DFT results

At the HSE06 level, a (10-10) slab of trigonal ZnMg2O3 [P-3m1, trigonal] (top layer O (out of MgO), then Mg (out of MgO) and ZnO, from the bulk band edges) shows an E_vac − E_CBM of 3.88 eV. According to HSE06, the (100) surface of MgBeSi2P4 [I-4] (ending in 2 P over MgBeSi2, from the bulk band edges) has an E_vac − E_CBM of 3.88 eV. At the HSE06 level, a (100) slab of monoclinic MoVGa2O6 [C2/c, monoclinic] (top layer Ga, then O, from the bulk band edges) shows an E_vac − E_CBM of 3.57 eV. According to r2SCAN+U, a (001) slab of monoclinic FeSeO3F [P21/c, monoclinic] (top layer O, then Se, from the bulk band edges) has an E_vac − E_CBM of 4.15 eV. According to r2SCAN+rVV10, a (20-1) slab of monoclinic Sb2Te5 [C2/m, monoclinic] (top layer Te, then Te and Sb, from the bulk band edges) has an E_vac − E_CBM of 4.41 eV. At the HSE06 level, a (001) slab of botallackite (Cu2O3H3Cl) (top layer Cl, then H, from the bulk band edges) shows an E_vac − E_CBM of 3.32 eV. According to r²SCAN, a (110) slab of monoclinic La2OC2N4 [C2/c, monoclinic] (top layer N, then C, from the bulk band edges) has an E_vac − E_CBM of 2.25 eV. According to HSE06, a (10-14) slab of calcite-type NaNO3 (top layer O, then NaNO, from the bulk band edges) has an E_vac − E_CBM of 2.83 eV. At the r2SCAN+rVV10 level, a (110) slab of monoclinic CdAg2GeTeSe3 [Cm, monoclinic] (top layer half a plane of Cd, then Se, from the bulk band edges) shows an E_vac − E_CBM of 5.27 eV. At the r²SCAN level, the (102) surface of ScMnAsO [P4/nmm] (ending in MnO over As, from the bulk band edges) shows an E_vac − E_CBM of 3.88 eV. According to r²SCAN, a (110) slab of tetragonal CdCu2GeSe4 (top layer Se, then 2 Cu, from the bulk band edges) has an E_vac − E_CBM of 5.41 eV. At the r²SCAN level, a (001) slab of orthorhombic ZrGd2O5 [Cmcm, orthorhombic] (top layer Gd, then O, from the bulk band edges) shows an E_vac − E_CBM of -0.15 eV.